First-principles data

| Compound | System | Theory | Remark | Result |
|---|---|---|---|---|
| amorphous In2O3 | one H2 molecule | PBE0-D3(BJ) on r2SCAN+rVV10 geometries | not checked against measurements; a learned potential made the glass; for the intact gas, which may also react with the glass | solution energy E_sol at the lowest-energy site (gas-phase reference, negative = bound, median over 5 simulation cells) 0.29 eV |
| amorphous TiSi2O6 | one HCl molecule | PBE0-D3(BJ) on r2SCAN+rVV10 geometries | not checked against measurements; a learned potential made the glass; for the intact gas, which may also react with the glass; in some cells counted from a lower form of the glass | solution energy E_sol at the lowest-energy site (gas-phase reference, negative = bound, median over 5 simulation cells) -0.41 eV |
| amorphous phase of Nb2O5 | one H2O molecule | r2SCAN on r2SCAN+rVV10 geometries | not checked against measurements; a learned potential made the glass; for the intact gas, which may also react with the glass; in some cells counted from a lower form of the glass | solution energy E_sol at the lowest-energy site (gas-phase reference, negative = bound, median over 5 simulation cells) -1.08 eV |
| borosilicate glass with four B to 15 Si (modelled as Si30B8O72) | one triplet O2 molecule | r2SCAN+rVV10 | not checked against measurements; the glass is a bond-switching model; the search can miss sites where the gas takes an electron or reacts | solution energy E_sol at the lowest-energy site (gas-phase reference, negative = bound, median over 5 simulation cells) -0.30 eV; energy of solution from the free gas into the most stable site, zero-point energy included (negative if bound, median of 5 simulation cells) -0.29 eV |
| amorphous phase of WO3 | one Ar atom | rev-vdW-DF2 on r2SCAN+rVV10 geometries | not checked against measurements; a learned potential made the glass; its cells are open ones, with large voids; in some cells counted from a lower form of the glass | solution energy E_sol at the lowest-energy site (gas-phase reference, negative = bound, median over 3 simulation cells) -0.22 eV |